Relaxed structures from a DFT study of these cases:
- a regular C-C bond with added N near the interface of SiO2 on the polar faces of 4H-SiC (model 4)
- a regular C-C bond near the interface of SiO2 on the polar faces of 4H-SiC (model 4)

They can include metastable forms and reference structures, such as a clean host or a free molecule. Learned potentials proposed many of the starting structures, and made any amorphous part.

A periodic cell (C92H8NO62Si118, charge +2, net moment 1 μB), relaxed in r2SCAN:
281
Lattice="11.0972 0 0 -0.4268 11.089 0 -0.2095 -0.4619 25.8273" pbc="T T T"
C 10.206 9.206 0.547
C 8.875 4.115 0.64
C 1.636 0.386 0.698
C 9.727 1.119 0.707
C 6.705 1.914 0.685
C 0.752 3.324 0.698
C 2.179 8.556 0.745
C 7.17 9.954 0.673
C 4.175 10.661 0.732
C 3.758 2.57 0.815
C 5.913 4.706 0.792
C 2.937 5.529 0.766
C -0.057 6.273 0.75
C 8.034 7.029 0.782
C 5.06 7.73 0.818
Si 6.304 0.155 1.251
Si 0.339 1.606 1.33
Si 8.44 2.371 1.291
Si 2.462 3.813 1.342
Si 10.58 4.564 1.331
Si 1.663 6.786 1.292
Si 9.757 7.52 1.302
Si 0.787 9.747 1.301
Si 8.912 10.459 1.252
Si 3.335 0.84 1.364
Si 7.619 5.304 1.364
Si 4.63 6.006 1.355
Si 6.757 8.236 1.381
Si 5.43 3.051 1.506
Si 3.833 8.975 1.508
C 6.339 0.126 3.189
C 0.35 1.594 3.222
C 8.459 2.347 3.205
C 2.476 3.809 3.243
C 10.588 4.556 3.225
C 1.648 6.788 3.207
C 9.75 7.52 3.21
C 0.782 9.719 3.203
C 8.9 10.459 3.176
C 3.343 0.842 3.254
C 5.464 3.057 3.34
C 7.61 5.293 3.254
C 4.643 6.014 3.255
C 6.763 8.254 3.263
C 3.797 8.982 3.34
Si 9.739 1.1 3.835
Si -0.065 6.285 3.842
Si 10.172 9.231 3.844
Si 7.193 9.982 3.847
Si 1.63 0.355 3.854
Si 6.771 1.83 3.878
Si 3.747 2.569 3.901
Si 0.768 3.321 3.857
Si 8.892 4.058 3.866
Si 5.915 4.793 3.905
Si 2.92 5.536 3.855
Si 8.051 7.018 3.872
Si 5.075 7.736 3.912
Si 2.065 8.491 3.878
Si 4.219 10.721 3.889
C 1.624 0.358 5.739
C 9.73 1.104 5.736
C 0.761 3.324 5.739
C 2.911 5.544 5.742
C -0.076 6.284 5.737
C 10.164 9.24 5.737
C 7.183 9.986 5.747
C 6.762 1.839 5.767
C 3.754 2.576 5.774
C 8.885 4.059 5.755
C 5.908 4.8 5.779
C 8.038 7.02 5.761
C 5.058 7.753 5.784
C 2.055 8.5 5.759
C 4.207 10.722 5.769
Si 8.035 0.611 6.403
Si 5.054 1.348 6.401
Si 2.035 2.089 6.367
Si 10.159 2.824 6.387
Si 7.188 3.563 6.405
Si 4.192 4.308 6.379
Si 1.203 5.046 6.368
Si 9.318 5.783 6.385
Si 6.332 6.522 6.409
Si 3.342 7.264 6.39
Si 0.347 8.007 6.383
Si 8.458 8.749 6.385
Si 5.484 9.485 6.406
Si 2.491 10.226 6.384
Si 10.584 10.964 6.373
C 2.02 2.096 8.238
C 11.003 -0.115 8.265
C 8.023 0.617 8.31
C 5.048 1.348 8.295
C 10.15 2.826 8.292
C 7.184 3.568 8.308
C 4.191 4.303 8.259
C 1.203 5.048 8.257
C 9.311 5.785 8.281
C 6.317 6.524 8.298
C 3.341 7.266 8.278
C 0.344 8.013 8.278
C 8.448 8.753 8.281
C 5.479 9.486 8.308
C 2.49 10.231 8.277
Si 3.725 2.572 8.83
Si 1.618 0.377 8.869
Si 9.724 1.103 8.938
Si 6.748 1.852 8.941
Si 0.756 3.334 8.895
Si 8.892 4.066 8.937
Si 5.892 4.796 8.903
Si 2.915 5.533 8.88
Si -0.073 6.276 8.888
Si 8.024 7.022 8.898
Si 5.04 7.763 8.929
Si 2.062 8.502 8.894
Si 10.155 9.256 8.892
Si 7.182 9.986 8.947
Si 4.196 10.711 8.934
C 1.615 0.383 10.736
C 3.683 2.553 10.672
C 0.745 3.343 10.791
C 5.885 4.788 10.81
C 2.928 5.517 10.755
C -0.06 6.277 10.765
C 8.019 7.024 10.769
C 5.042 7.764 10.831
C 2.069 8.499 10.774
C 10.16 9.264 10.77
C 4.2 10.71 10.848
C 9.71 1.105 10.85
C 6.731 1.874 10.874
C 8.898 4.077 10.851
C 7.183 10.001 10.858
Si 5.33 3.063 11.294
Si 9.753 7.523 11.332
Si 3.313 0.853 11.381
Si 0.339 1.608 11.402
Si 2.463 3.792 11.367
Si 7.605 5.304 11.432
Si 4.619 6.028 11.422
Si 1.662 6.755 11.368
Si 6.762 8.268 11.445
Si 0.785 9.751 11.352
Si 6.333 0.149 11.513
Si 8.464 2.369 11.521
Si 10.607 4.595 11.494
Si 3.749 8.982 11.487
Si 8.896 10.457 11.524
C 9.796 7.537 13.147
C 4.846 2.91 13.15
C 1.744 6.698 13.216
C 0.847 9.789 13.194
C 3.335 0.959 13.3
C 0.373 1.609 13.259
C 2.558 3.673 13.272
C 7.673 5.359 13.313
C 4.67 5.984 13.311
C 6.791 8.276 13.338
C 6.362 0.213 13.435
C 8.572 2.391 13.452
C 10.675 4.636 13.513
C 3.755 8.99 13.459
C 8.93 10.429 13.555
C 3.562 2.484 13.735
Si 8.16 7.089 13.837
Si 1.64 0.385 13.866
Si 2.97 5.448 13.902
Si 1.923 8.436 13.944
Si 9.841 1.105 14.019
N 5.859 3.172 13.969
Si 0.827 3.288 13.971
Si 0.04 6.499 13.952
Si 5.103 7.735 13.961
Si 10.368 9.116 13.958
Si 4.198 10.77 14.004
Si 8.927 4.17 14.07
Si 6.037 4.952 14.054
Si 7.148 9.967 14.097
Si 6.995 1.835 14.218
H 3.654 2.528 14.825
C 0.407 8.032 15.168
O 8.458 7.062 15.449
O 1.537 0.452 15.513
O 2.902 5.394 15.526
O 10.111 1.191 15.646
O 0.904 3.022 15.605
O 5.806 5.104 15.641
O 5.337 7.626 15.589
O 4.252 10.684 15.643
O 8.6 4.441 15.679
O 6.773 9.888 15.715
O 7.28 1.783 15.799
Si 0.512 1.538 16.201
H 0.412 8.084 16.25
Si 8.481 5.852 16.54
Si 5.656 6.398 16.625
Si 5.452 10.207 16.651
Si 2.961 5.51 17.142
Si 6.832 1.797 17.352
O 9.835 5.803 17.399
O 7.108 6.232 17.391
O 5.642 2.872 17.527
O 1.494 6.093 17.523
O 4.315 6.358 17.528
O 6.23 0.344 17.629
O 0.598 1.475 17.782
O 4.915 9.164 17.792
O 3.314 4.119 17.882
Si 0.036 6.241 18.244
O 8.073 1.958 18.366
Si 4.583 3.422 18.625
O -0.266 7.801 18.573
O -0.553 10.409 19.179
Si 0.295 0.898 19.264
Si 4.62 9.626 19.342
O 3.952 -0.279 19.425
O 3.87 2.268 19.452
O 0.093 5.262 19.548
O 5.512 4.298 19.645
Si 0.03 8.975 19.648
O 1.627 9.04 19.818
O 10.205 1.805 19.897
Si 8.587 1.968 19.914
O 5.983 10.078 20.027
O 1.66 0.98 20.118
Si 3.274 0.974 20.169
O 2.292 6.492 20.246
O 4.08 8.387 20.246
O 8.008 3.386 20.489
Si 2.573 8.039 20.665
Si 1.127 5.468 20.76
O 8.055 0.757 20.86
Si 6.499 3.884 20.877
O 8.248 9.238 20.935
O -0.505 8.48 21.097
Si 7.101 10.346 21.12
O 1.855 4.163 21.394
O 5.844 2.591 21.588
O 3.702 1.068 21.739
O 8.589 6.725 21.728
Si 9.165 8.236 21.791
O 6.538 5.136 21.895
O 0.424 6.173 22.038
O 2.177 8.208 22.246
Si 4.606 2.155 22.505
O 6.566 10.06 22.626
Si 7.497 6.1 22.753
O 3.822 3.502 22.948
Si 2.478 4.363 22.896
Si 1.411 7.011 23.045
O 2.633 5.939 23.328
O 6.643 7.365 23.391
O 9.185 8.542 23.403
Si 6.251 8.928 23.734
O 5.216 1.527 23.882
O 8.239 5.179 23.906
O 7.661 2.544 24.05
O 4.644 9.016 23.959
O 2.969 -0.342 24.136
O 0.968 1.416 24.099
O 10.126 3.27 24.085
O 1.503 3.899 24.076
O -0.013 10.037 24.066
O 0.337 7.446 24.187
Si 10.377 8.66 24.499
Si 8.655 3.732 24.567
Si 1.465 -0.004 24.661
Si 0.474 2.842 24.67
Si 6.275 2.269 24.849
Si 3.465 9.627 24.859
O 7.037 9.458 25.062
O 5.743 3.834 25.213
O 2.443 8.331 25.199
H 9.521 0.665 25.434
H 3.617 2.12 25.548
H 2.762 5.08 25.502
H -0.27 5.795 25.482
H 7.785 6.567 25.518
H 4.795 7.276 25.553

A periodic cell (C92H8NO62Si118, charge +2, net moment 1 μB), relaxed in r2SCAN:
281
Lattice="11.0972 0 0 -0.4268 11.089 0 -0.2095 -0.4619 25.8273" pbc="T T T"
C 8.883 4.119 0.644
C 10.213 9.21 0.555
C 1.642 0.39 0.708
C 9.735 1.121 0.716
C 6.711 1.915 0.688
C 0.759 3.326 0.71
C 7.173 9.962 0.679
C 4.177 10.664 0.74
C 3.766 2.573 0.828
C 5.919 4.714 0.808
C 2.943 5.532 0.779
C -0.046 6.276 0.761
C 8.043 7.03 0.789
C 5.067 7.734 0.824
C 2.179 8.559 0.762
Si 6.312 0.15 1.249
Si 8.917 10.456 1.249
Si 0.348 1.605 1.339
Si 8.449 2.37 1.293
Si 10.592 4.566 1.337
Si 1.677 6.786 1.3
Si 9.766 7.517 1.304
Si 0.802 9.745 1.307
Si 3.345 0.84 1.371
Si 2.475 3.815 1.351
Si 7.625 5.302 1.367
Si 4.641 6.005 1.357
Si 6.766 8.236 1.375
Si 5.442 3.055 1.511
Si 3.838 8.97 1.509
C 6.345 0.128 3.195
C 0.359 1.597 3.234
C 8.466 2.349 3.211
C 10.599 4.556 3.236
C 1.658 6.789 3.221
C 9.76 7.522 3.217
C 0.791 9.724 3.216
C 8.907 10.459 3.18
C 3.35 0.846 3.266
C 5.472 3.06 3.349
C 2.486 3.812 3.256
C 7.62 5.293 3.262
C 4.651 6.017 3.265
C 6.771 8.255 3.265
C 3.805 8.985 3.348
Si 9.745 1.102 3.829
Si -0.057 6.29 3.84
Si 10.179 9.237 3.84
Si 7.196 9.985 3.837
Si 1.638 0.361 3.858
Si 6.775 1.832 3.876
Si 3.755 2.573 3.903
Si 0.779 3.323 3.861
Si 8.899 4.061 3.864
Si 5.92 4.798 3.904
Si 2.927 5.541 3.858
Si 8.057 7.024 3.864
Si 5.08 7.742 3.908
Si 2.071 8.497 3.877
Si 4.224 10.726 3.887
C 9.743 1.102 5.738
C -0.064 6.283 5.744
C 10.175 9.241 5.742
C 7.191 9.984 5.747
C 1.639 0.364 5.758
C 6.772 1.838 5.775
C 3.769 2.578 5.788
C 0.78 3.32 5.757
C 8.898 4.057 5.761
C 5.918 4.8 5.788
C 2.924 5.541 5.757
C 8.048 7.02 5.763
C 5.066 7.754 5.791
C 2.066 8.5 5.769
C 4.215 10.724 5.78
Si 8.046 0.608 6.389
Si 5.063 1.352 6.405
Si 2.06 2.094 6.386
Si 10.172 2.823 6.38
Si 7.198 3.564 6.397
Si 4.203 4.308 6.385
Si 1.213 5.047 6.368
Si 9.327 5.784 6.375
Si 6.341 6.525 6.401
Si 3.35 7.264 6.388
Si 0.356 8.008 6.377
Si 8.468 8.751 6.372
Si 5.49 9.487 6.399
Si 2.5 10.227 6.384
Si 10.597 10.965 6.367
C 11.023 -0.117 8.27
C 8.04 0.61 8.298
C 5.063 1.348 8.317
C 2.065 2.102 8.29
C 10.169 2.821 8.296
C 7.198 3.566 8.308
C 4.208 4.303 8.283
C 1.212 5.045 8.268
C 9.321 5.785 8.28
C 6.327 6.527 8.298
C 3.347 7.26 8.291
C 0.353 8.01 8.283
C 8.46 8.752 8.277
C 5.483 9.488 8.317
C 2.498 10.227 8.289
Si 1.636 0.375 8.872
Si 9.739 1.093 8.916
Si 6.773 1.843 8.926
Si 3.781 2.584 8.893
Si 0.773 3.331 8.894
Si 8.907 4.064 8.917
Si 5.912 4.798 8.898
Si 2.922 5.525 8.88
Si -0.066 6.273 8.88
Si 8.035 7.023 8.88
Si 5.048 7.761 8.918
Si 2.068 8.496 8.891
Si 10.165 9.252 8.881
Si 7.193 9.982 8.927
Si 4.199 10.713 8.931
C 1.629 0.384 10.755
C 9.727 1.087 10.832
C 6.779 1.848 10.841
C 3.784 2.579 10.808
C 0.76 3.332 10.807
C 8.91 4.072 10.838
C 5.911 4.797 10.804
C 2.925 5.505 10.778
C -0.06 6.273 10.77
C 8.028 7.029 10.762
C 5.039 7.762 10.833
C 2.067 8.49 10.784
C 10.164 9.258 10.77
C 7.185 9.988 10.844
C 4.19 10.712 10.874
Si 9.752 7.52 11.328
Si 3.313 0.868 11.388
Si 0.333 1.596 11.395
Si 5.498 3.073 11.424
Si 2.473 3.778 11.374
Si 7.62 5.313 11.397
Si 4.619 6.023 11.401
Si 1.653 6.748 11.372
Si 6.762 8.262 11.43
Si 0.784 9.741 11.35
Si 6.34 0.132 11.484
Si 8.491 2.35 11.472
Si 10.608 4.59 11.482
Si 3.741 8.976 11.488
Si 8.893 10.445 11.505
C 1.71 6.676 13.228
C 9.761 7.517 13.151
C 0.811 9.761 13.197
C 0.309 1.587 13.258
C 2.479 3.618 13.326
C 7.632 5.343 13.3
C 4.612 6.003 13.303
C 6.767 8.259 13.334
C 6.33 0.164 13.398
C 3.239 0.984 13.359
C 8.537 2.374 13.401
C 5.627 3.108 13.402
C 10.625 4.625 13.511
C 3.723 8.991 13.478
C 8.893 10.409 13.552
C 3.356 2.443 13.655
Si 8.124 7.069 13.834
Si 1.541 0.35 13.872
Si 5.952 4.882 13.86
Si 2.93 5.433 13.911
Si 5.078 7.725 13.928
Si 9.772 1.086 14.004
Si 6.903 1.84 14.033
Si 0.729 3.261 13.975
Si 8.877 4.138 14.033
Si 0.002 6.483 13.957
Si 1.89 8.419 13.956
Si 10.328 9.095 13.959
Si 4.169 10.779 14.002
Si 7.11 9.952 14.082
N 4.497 2.773 14.206
C 0.366 8.015 15.177
O 1.425 0.409 15.515
O 2.864 5.38 15.539
O 8.417 7.019 15.456
O 5.38 7.482 15.543
O 10.011 1.198 15.639
O 0.822 3.002 15.607
O 5.667 4.899 15.598
O 4.194 10.706 15.636
O 7.036 1.928 15.656
O 8.554 4.386 15.654
O 6.709 9.902 15.708
Si 0.42 1.518 16.195
H 5.691 4.05 16.159
H 0.369 8.068 16.259
Si 8.472 5.786 16.511
Si 5.607 6.329 16.625
Si 5.401 10.265 16.642
Si 6.771 1.874 17.249
Si 2.878 5.49 17.155
O 7.046 6.058 17.33
O 5.61 3.042 17.422
O 9.791 5.746 17.407
O 1.427 6.09 17.522
O 4.279 6.301 17.519
O 6.144 0.446 17.584
O 0.54 1.462 17.769
O 4.884 9.194 17.755
O 3.231 4.109 17.918
O 8.023 2.026 18.25
Si -0.026 6.212 18.272
Si 4.532 3.438 18.629
O -0.355 7.765 18.592
O -0.554 10.387 19.17
Si 0.267 0.88 19.252
O 3.931 2.162 19.336
Si 4.604 9.57 19.337
O 3.943 -0.341 19.496
O 5.456 4.295 19.648
O 0.056 5.219 19.559
Si 0.008 8.947 19.647
O 1.612 8.97 19.746
O 10.142 1.774 19.844
Si 8.526 1.969 19.825
O 6.003 9.961 19.977
O 1.653 0.995 20.074
Si 3.268 0.956 20.163
O 2.262 6.434 20.213
O 4.062 8.295 20.175
O 7.965 3.389 20.406
Si 2.552 7.983 20.623
O 7.949 0.758 20.734
Si 1.098 5.43 20.772
Si 6.48 3.893 20.872
O 8.296 9.291 20.941
O -0.491 8.483 21.113
Si 7.084 10.33 21.089
O 1.833 4.133 21.407
O 5.834 2.6 21.577
O 3.676 1.125 21.723
O 8.582 6.756 21.719
Si 9.173 8.26 21.812
O 6.55 5.156 21.862
O 0.408 6.163 22.034
O 2.165 8.189 22.195
Si 4.605 2.177 22.519
O 6.544 10.06 22.59
Si 7.497 6.117 22.752
O 3.833 3.534 22.939
Si 2.47 4.363 22.908
Si 1.399 7.014 23.037
O 2.623 5.944 23.305
O 6.634 7.379 23.373
O 9.187 8.556 23.416
Si 6.241 8.944 23.735
O 5.222 1.539 23.877
O 8.237 5.18 23.887
O 4.635 9.034 23.945
O 7.663 2.553 24.046
O 2.971 -0.334 24.137
O 0.97 1.422 24.105
O 10.133 3.282 24.088
O 1.509 3.898 24.091
O -0.009 10.046 24.069
O 0.333 7.457 24.171
Si 10.381 8.673 24.519
Si 8.659 3.738 24.577
Si 1.47 0.002 24.677
Si 0.475 2.844 24.69
Si 6.282 2.277 24.862
Si 3.463 9.631 24.872
O 7.035 9.469 25.05
O 5.744 3.835 25.217
O 2.448 8.334 25.199
H 9.533 0.67 25.443
H 2.77 5.08 25.516
H -0.26 5.797 25.493
H 7.794 6.568 25.525
H 3.622 2.123 25.561
H 4.796 7.278 25.558

A periodic cell (C92H8NO62Si118, charge +2, net moment 1 μB), relaxed in r2SCAN:
281
Lattice="11.0972 0 0 -0.4268 11.089 0 -0.2095 -0.4619 25.8273" pbc="T T T"
C 10.215 9.214 0.549
C 8.88 4.129 0.638
C 1.641 0.397 0.702
C 9.733 1.13 0.71
C 6.709 1.925 0.684
C 0.755 3.334 0.706
C 7.176 9.959 0.671
C 4.181 10.676 0.735
C 3.762 2.584 0.819
C 5.918 4.718 0.792
C 2.941 5.543 0.771
C -0.051 6.284 0.756
C 8.04 7.04 0.782
C 5.065 7.744 0.823
C 2.185 8.57 0.752
Si 6.311 0.166 1.25
Si 8.918 10.469 1.25
Si 0.344 1.617 1.337
Si 8.445 2.384 1.292
Si 2.467 3.827 1.346
Si 10.585 4.576 1.336
Si 1.669 6.8 1.297
Si 9.762 7.531 1.306
Si 0.793 9.76 1.308
Si 3.339 0.853 1.367
Si 7.624 5.316 1.364
Si 4.635 6.018 1.358
Si 6.763 8.247 1.385
Si 5.435 3.063 1.508
Si 3.838 8.989 1.513
C 6.346 0.141 3.191
C 0.356 1.609 3.229
C 8.465 2.361 3.208
C 2.482 3.825 3.249
C 10.594 4.57 3.232
C 1.653 6.805 3.212
C 9.756 7.536 3.214
C 0.788 9.737 3.21
C 8.905 10.473 3.177
C 3.348 0.859 3.259
C 5.469 3.072 3.343
C 7.616 5.307 3.256
C 4.648 6.03 3.259
C 6.769 8.269 3.266
C 3.803 9.001 3.345
Si 9.744 1.114 3.84
Si -0.06 6.301 3.845
Si 10.178 9.248 3.848
Si 7.199 9.997 3.85
Si 1.637 0.373 3.863
Si 6.777 1.845 3.882
Si 3.753 2.585 3.907
Si 0.775 3.335 3.864
Si 8.897 4.072 3.87
Si 5.92 4.808 3.908
Si 2.925 5.553 3.859
Si 8.056 7.033 3.874
Si 5.081 7.753 3.915
Si 2.07 8.51 3.883
Si 4.225 10.74 3.893
C 9.738 1.12 5.743
C 0.77 3.339 5.75
C 2.915 5.564 5.745
C -0.072 6.303 5.739
C 10.171 9.26 5.742
C 1.633 0.381 5.752
C 6.768 1.857 5.773
C 3.762 2.596 5.782
C 8.89 4.074 5.76
C 5.914 4.819 5.783
C 8.043 7.038 5.762
C 5.062 7.775 5.787
C 2.059 8.522 5.764
C 7.19 10.004 5.751
C 4.213 10.745 5.775
Si 11.022 -0.106 6.383
Si 8.042 0.629 6.41
Si 5.061 1.371 6.412
Si 2.05 2.112 6.387
Si 10.166 2.84 6.394
Si 7.192 3.581 6.412
Si 4.197 4.329 6.383
Si 1.205 5.065 6.37
Si 9.321 5.799 6.387
Si 6.337 6.543 6.41
Si 3.345 7.287 6.39
Si 0.352 8.026 6.387
Si 8.466 8.767 6.387
Si 5.489 9.509 6.408
Si 2.499 10.248 6.393
C 11.021 -0.095 8.281
C 8.033 0.637 8.316
C 5.058 1.375 8.311
C 2.047 2.126 8.273
C 10.159 2.842 8.3
C 7.185 3.589 8.316
C 4.194 4.333 8.262
C 1.201 5.069 8.257
C 9.31 5.8 8.281
C 6.317 6.551 8.295
C 3.341 7.293 8.278
C 0.349 8.031 8.282
C 8.459 8.77 8.282
C 5.483 9.518 8.31
C 2.499 10.257 8.288
Si 1.637 0.404 8.89
Si 9.735 1.117 8.945
Si 3.761 2.613 8.869
Si 0.763 3.358 8.902
Si 8.895 4.081 8.943
Si 5.891 4.824 8.908
Si 2.91 5.561 8.867
Si -0.079 6.295 8.889
Si 8.025 7.038 8.897
Si 5.041 7.796 8.921
Si 2.064 8.529 8.9
Si 10.164 9.272 8.901
Si 7.193 10.002 8.945
Si 4.201 10.743 8.947
Si 6.758 1.872 8.96
C 3.752 2.621 10.738
C 2.906 5.558 10.742
C 1.645 0.42 10.768
C 0.749 3.367 10.808
C 5.872 4.824 10.798
C -0.076 6.294 10.764
C 8.015 7.031 10.766
C 5.032 7.812 10.813
C 2.066 8.533 10.78
C 10.172 9.276 10.782
C 7.197 10.002 10.845
C 9.728 1.11 10.853
C 6.753 1.879 10.891
C 8.894 4.08 10.855
C 4.204 10.752 10.876
Si 2.468 3.84 11.334
Si 9.737 7.534 11.341
Si 3.344 0.923 11.404
Si 0.346 1.627 11.415
Si 5.424 3.108 11.42
Si 7.582 5.305 11.421
Si 4.591 6.088 11.389
Si 1.632 6.795 11.358
Si 6.758 8.271 11.436
Si 0.792 9.782 11.375
Si 6.362 0.14 11.52
Si 8.476 2.359 11.526
Si 10.588 4.615 11.508
Si 3.739 9.026 11.505
Si 8.902 10.459 11.526
C 1.661 6.749 13.198
C 9.726 7.52 13.159
C 0.84 9.84 13.22
C 0.363 1.622 13.268
C 2.518 3.708 13.301
C 7.511 5.255 13.302
C 4.534 6.149 13.251
C 6.766 8.223 13.324
C 6.421 0.079 13.408
C 3.382 1.161 13.389
C 8.549 2.336 13.444
C 3.573 2.697 13.449
C 4.975 3.201 13.358
C 10.6 4.638 13.524
C 3.717 9.08 13.483
C 8.927 10.407 13.556
Si 8.077 6.999 13.833
Si 1.668 0.453 13.892
Si 5.722 4.909 13.88
Si 2.892 5.536 13.861
Si 5.048 7.794 13.945
Si 4.672 -0.233 14.036
Si 9.847 1.078 14.025
Si 0.768 3.301 13.98
Si -0.023 6.507 13.961
Si 1.889 8.473 13.959
Si 10.341 9.115 13.957
Si 8.817 4.111 14.06
Si 7.164 9.872 14.087
Si 7.068 1.609 14.268
N 5.716 2.585 14.415
C 0.369 8.036 15.174
H 5.426 2.879 15.342
O 8.417 6.957 15.439
O 1.58 0.492 15.54
O 5.573 5.001 15.508
O 2.774 5.421 15.476
O 10.146 1.147 15.644
O 0.866 3.042 15.615
O 5.292 7.574 15.559
O 8.522 4.338 15.676
O 6.786 9.772 15.706
O 4.328 10.729 15.672
O 7.49 1.518 15.832
Si 0.52 1.548 16.217
H 0.35 8.093 16.256
Si 8.401 5.743 16.524
Si 5.54 6.285 16.53
Si 5.496 10.139 16.665
Si 2.898 5.405 17.096
O 6.979 6.066 17.299
Si 6.965 1.653 17.35
O 5.739 2.726 17.436
O 9.729 5.718 17.432
O 1.416 5.891 17.549
O 4.219 6.303 17.471
O 6.354 0.216 17.695
O 3.399 3.99 17.717
O 0.576 1.488 17.802
O 4.897 9.098 17.774
Si -0.041 6.138 18.25
O 8.168 1.914 18.377
Si 4.655 3.312 18.514
O -0.278 7.722 18.532
O -0.524 10.354 19.129
Si 0.317 0.844 19.265
Si 4.634 9.525 19.339
O 3.92 2.184 19.363
O 5.574 4.202 19.535
O 3.572 10.732 19.465
O -0.005 5.211 19.596
Si 0.037 8.909 19.594
O 1.636 8.967 19.747
Si 8.623 1.922 19.94
O 10.236 1.713 19.971
O 6.011 9.918 20.033
O 1.702 0.917 20.087
Si 3.315 0.927 20.144
O 2.228 6.422 20.236
O 4.069 8.275 20.212
O 8.048 3.353 20.488
Si 2.553 7.968 20.626
O 7.997 0.728 20.842
Si 6.527 3.858 20.821
Si 1.059 5.419 20.781
O 8.313 9.263 20.95
O -0.482 8.42 21.053
Si 7.104 10.3 21.116
O 1.801 4.119 21.414
O 5.859 2.591 21.563
O 3.721 1.079 21.715
O 8.581 6.723 21.703
O 6.544 5.135 21.814
Si 9.196 8.217 21.781
O 0.39 6.137 22.071
O 2.157 8.176 22.204
Si 4.624 2.165 22.484
O 6.572 10.034 22.623
Si 7.482 6.089 22.714
O 3.839 3.516 22.908
Si 2.477 4.346 22.89
Si 1.404 6.992 23.035
O 2.631 5.925 23.308
O 6.628 7.347 23.369
O 9.218 8.511 23.395
Si 6.248 8.909 23.733
O 5.225 1.544 23.869
O 8.214 5.17 23.876
O 4.642 9.019 23.962
O 2.972 -0.328 24.138
O 0.94 1.413 24.105
O 7.674 2.542 24.055
O 10.142 3.307 24.086
O 1.546 3.874 24.103
O -0.001 10.032 24.066
O 0.364 7.444 24.199
Si 10.395 8.652 24.502
Si 8.659 3.744 24.561
Si 1.465 0.001 24.664
Si 0.478 2.848 24.679
Si 6.281 2.279 24.847
Si 3.469 9.64 24.864
O 7.043 9.43 25.059
O 5.748 3.843 25.212
O 2.45 8.346 25.208
H 9.531 0.679 25.437
H 2.766 5.093 25.507
H -0.264 5.804 25.489
H 7.79 6.579 25.517
H 3.62 2.134 25.552
H 4.799 7.289 25.558
